The recoil ejection of HfF from the surface of m-HfO2(001), bare and reconstructed, then with O replaced by 2 F at 11.4 per nm² (kick along the outward normal to the group HfF as a whole with ligands that it shared with its neighbours, which has 3 Hf-O, 3 Hf-F and 1 F-Hf bonds to the surface and whose Hf lies 1.41 Å below the highest atom, 1.06 nm² cell at 0 K, one trajectory after a recoil of 22.13 eV) was studied in r2SCAN molecular dynamics (remark: may be off, as the trajectory didn't conserve energy well), where its potential energy change ΔV at 313.66 fs along the trajectory equals 15.35 eV and its potential energy change ΔV at 351 fs along the trajectory equals 15.62 eV. Within HSE06 ΔSCF on r2SCAN+rVV10 geometries, a C atom (bonded to 3 H and C; one of 10 alike) of intact adsorbed Sr(C5Me5)2 on low-cristobalite SiO2 (101) facet terminated by single silanols at 4.9/nm² (coverage 0.61 per nm²) (remark: not checked against measurements; at best metastable, as a reacted form is lower) is found to have a core-level C 1s binding-energy shift (relative to C bonded to 3 H and C in gaseous Sr(C5Me5)2) of -1.03 eV.